Na3AsSe3 [P213], sulfur substitutional on selenium, 1/12 substitution; GGA-PBEsol; substitution energy -0.19 eV
In3Al2As2Sb3 [Imm2], (100) facet, 8.9 Å thick film; r²SCAN; calculated E_gap 0.97 eV
Cs2NaBr3 [P-3m1], (11-20) facet, 4.7 Å thick film; GGA-PBE; EA 1.53 eV
HfGe2TiO8 [I-4]; GGA-PBEsol; stiffness matrix element C44 53.83 GPa
MgCdTe2 [P3m1], (11-20) surface, 7.0 Å film; LDA; calculated direct gap E_g,dir 2.171 eV
Zr4CN3 [Pm-3m]; GGA-PBE; alloy formation enthalpy from the Fm-3m parent compounds ZrN and ZrC -29.40 meV atom⁻¹
4Ha-niobium diselenide, neutral vacancy on the selenium sublattice (site 3 of 4), 36-atom host supercell; PBE+D3(BJ) (remark: doubtful); DOS within ~0.4 eV of E_F 0.686 states/eV per atom
Zn3SSeTe [Cm], (010) facet, 8.2 Å thick film; LDA; ionization potential (IP) 5.88 eV
In2AlSb3 [P3m1], (11-20) surface, 4.5 Å film; GGA-PBE; ionization potential (IP) 4.83 eV
TiCoSi [Pnma], (001) facet, 10.4 Å thick film; RPBE (remark: doubtful: it includes the strain energy of another functional's geometry); surface energy σ 2.52 J/m²
CaSiGe [R3m], antimony substitutional on germanium, 25% Sb-doped; MS2; DOS within ~0.4 eV of E_F 0.325 states/eV per atom
potassium hexafluorobismuthate (KBiF6) [Ia-3], neutral vacancy on the potassium sublattice, relative to the pure elements, supercell of 32 atoms; PBEsol+D3(BJ); formation energy 8.69 eV
lanthanum iodide (LaI3) [R-3], atomically thin sheet, layer count 2; r²SCAN+D3(BJ); cleavage energy E_cl 0.15 J/m²
Ti2NCl [P-3m1], (10-10) surface, 5.3 Å film; GGA-PBE (remark: doubtful); DOS within ~0.2 eV of E_F 0.432 states/eV per atom
LaAl2Ge2 [P-3m1], Lu substituting for La, 1 in 6; GGA-PBE; length of lattice vector a 4.322 Å; c lattice constant 6.928 Å; ⟨d_NN⟩ (dopant site, 6-fold coordination) 3.027 Å; relative change in volume per atom -1.637 %
NiVTe4 [P21/m]; GGA-PBEsol; shortest interatomic distance 2.529 Å